DFT results

With HSE06-D3(BJ)//r²SCAN+rVV10, we obtain for the reaction O-SiHMe2* + H → O-SiHMe(CH2)* + H2 (hydrogen abstraction by a radical; following O-H* + SiH2Me2 → O-SiHMe2* + H2; the grafted Si is bonded to one O of the surface) on (101)-oriented alpha-cristobalite SiO₂ with a silanol number of 4.9 OH/nm2 (all single silanols) (1.63 nm² cell) (remark: not checked against measurements) an E(TS) − E(adsorbed reactants) of 0.41 eV, a ΔE_TS (vs. separated reactants) of 0.37 eV, a reverse activation barrier E_a,r with respect to the adsorbed products of 0.37 eV and an overall activation energy (maximum energy increase from any state to any later state, including desorption) of 0.41 eV.